Q: What does SevenNet-l3i5 (machine-learned potential) give for Y4Ni3PdAs4 (Pmm2) (remark: doubtful: the cell and its end members may not have kept one structure)?
A: The energy of mixing from YPdAs and YNiAs in the Pnma structure is 14.03 meV/atom.

Task: estimate the HSE06 hybrid DFT result for a neutral Ca-on-Ta antisite (site 2 of 2) in Ca3TaO6 (R-3) (40-atom cell).
Answer: density of states within about 0.4 eV of the Fermi level 0.756 states/eV per atom

Task: estimate the r2SCAN+rVV10 result for K3H2GeNO3 (P-1).
Answer: computed widest gap near the Fermi level 3.775 eV and computed gap between filled and empty levels 3.775 eV

Task: estimate the M06-SX result for BPSi₂ (I4̄2d).
Answer: hole mass (harmonic mean over directions) 0.273 m_e

Task: estimate the HISS result for the (100) surface of AsFLaRh (P4/nmm) (12.0-Å-thick slab).
Answer: work function 3.42 eV

Task: estimate the DFT (PBEsol) result for MnFeCo2Ni4 (P4/mmm).
Answer: density of states within about 0.4 eV of the Fermi level 1.112 states/eV per atom, spin polarisation near the Fermi level -6.61 % and largest spin moment on one atom 2.829 μB

Task: estimate the WC result for Ag4SnSiS2Te4 (Cm) (remark: doubtful: it includes the strain energy of another functional's geometry).
Answer: formation energy -0.08 eV/atom

Task: estimate the PBE0 result for Rb substituting for Cs in CsCeCuS3 (Cmcm) (16.7% Rb) (remark: doubtful: the k-points may have missed a band edge, or a crossing of bands).
Answer: computed widest gap near the Fermi level 2.787 eV and computed gap between filled and empty levels 2.787 eV

Task: estimate the PBEsol+DMFT result for the (112̄0) surface of HgMnTe₂ (R3̄m) (3.8-Å-thick slab).
Answer: largest lasting moment of a d shell in the paramagnet 4.299 μB and largest instantaneous moment of a d shell 4.354 μB

Task: estimate the DFT (PBEsol) result for omega-tungsten diboride.
Answer: density of states within about 0.4 eV of the Fermi level 0.264 states/eV per atom

Task: estimate the HSE06 hybrid DFT result for AlFe₃Si₂ (P4/mmm).
Answer: density of states within about 0.4 eV of the Fermi level 0.198 states/eV per atom

Task: estimate the r2SCAN meta-GGA result for AlCu₂Sc₃ (P4/mmm).
Answer: density of states within about 0.2 eV of the Fermi level 0.594 states/eV per atom

Task: estimate the DFT (PBEsol) result for the (100) surface of CaCu2Zn2 (I4/mmm) (6.2 Å film).
Answer: work function 3.71 eV

Q: What does r2SCAN+rVV10 give for the (010) surface of Ca₂CoO₆Te (P2₁/c) (11.2-Å-thick slab)?
A: The magnetic moment is 0.40 μB/atom.

Q: What does r2SCAN meta-GGA give for Ga2Al3BSb4As2 (Cm)?
A: The electron effective mass is 0.18 m_e.

Task: estimate the HISS result for a neutral Ti_W center in AlNbTiW (F4̄3m) (simulation box of 32 atoms).
Answer: density of states within about 0.4 eV of the Fermi level 0.378 states/eV per atom